DFT results

compound & space group & system & functional & result \\
\hline
As$_3$Ca$_2$MgRh$_4$ & P$\bar{4}$m2 & P-for-As substitution (PAs) (4-fold site), 1 out of 12 & HSEsol & density of states within about 0.4 eV of the Fermi level 0.284 states/eV per atom \\
cubic Laves phase Co$_2$Y & - & Lu-for-Y substitution (LuY), 1 out of 8 & GGA-PBEsol & density of states within about 0.4 eV of the Fermi level 1.252 states/eV per atom; spin polarisation near the Fermi level -45.36 %; net spin moment of the cell 13.07 μB; largest spin moment on one atom 0.971 μB \\
FeLaSn$_3$ & I4mm & Ni-for-Fe substitution (NiFe), 1 out of 5 & HSE & density of states within about 0.4 eV of the Fermi level 0.347 states/eV per atom \\
L12-ordered Au$_3$Cu & - & Fe-for-Cu substitution (FeCu), 1 out of 8 & r²SCAN & density of states within about 0.4 eV of the Fermi level 0.354 states/eV per atom; spin polarisation near the Fermi level -20.96 %; net spin moment of the cell 3.348 μB; largest spin moment on one atom 3.387 μB \\